Calculated properties

Ni₅Y₂B₄ (C2/m) by r²SCAN → reflectivity for light of wavelength 450 nm 45 %, reflectivity for light of wavelength 550 nm 46 %, reflectivity for light of wavelength 633 nm 54 %, reflectivity for light of wavelength 650 nm 55 %
Co₃CrSc₂ (P6₃/mmc) by r²SCAN → CIELAB lightness L* 81, a* 0.00, b* coordinate in CIELAB colour space 3, chroma C* 3
Rh₄Fe (C2/m) by r²SCAN → atomic volume 13.5 Å³ per atom
GaNiCo₂Sc₄ (R3̄m) by r²SCAN → d(log moment)/d(log volume) 1.23, K 98.4 GPa